Calculated properties

According to PBEsol ΔSCF on r²SCAN geometries, the Nᵢ–Ge_{Si} complex in silicon-I (charge -1, atom: Si with 1 N at 1.64 Å, 2 Si at 2.31 to 2.32 Å and 1 Ge at 2.38 Å, 1.6 Å from the defect) (remark: such values missed their lab check; one k-point can split like atoms by about 0.3 eV; the frozen core may make Si's shifts 10 to 20% too large) has a Si 2p core-level binding energy shift from the defect-free crystal of -0.59 eV. According to RPBE//rev-vdW-DF2, the reaction Ru(acac)3* → Ru(CH3C(O)CC(CH3)O)(acac)2* + H* on Al-terminated RuAl(100) (acac: acetylacetonate) (remark: this method puts whole depositions too far uphill; close to its periodic image, so may depend on the cell's size) has a ΔE_rxn (species adsorbed separately) of -1.74 eV. According to DD-PBE0, Cl on O's site in amorphous Ga-Zn oxide (Ga:Zn = 2:1) (at an O site originally bonded to Ga at 1.82 Å, Ga at 1.84 Å, Zn at 1.95 Å, Fermi level at the conduction band minimum, against ½Cl2 and ½O2) (remark: a learned potential made the glass; not checked against measurements; one site in one model; includes a lasting rearrangement of the glass) has an E^f (q = +1) of 3.51 eV and an E^f (q = -1) of 3.29 eV. According to LAK on r²SCAN geometries, Sn-doped SiGe (F-43m, 3.7×10²⁰ cm⁻³, 1.56% of Ge sites substituted) (non-SOC calculation, ordered alloy host at its undoped r2SCAN lattice constants, periodic neutral impurity array) (remark: the same calculation in HSE06 missed its lab check) has a computed change in E_g with doping (host-like valence edge to host-like conduction edge) of -0.013 eV.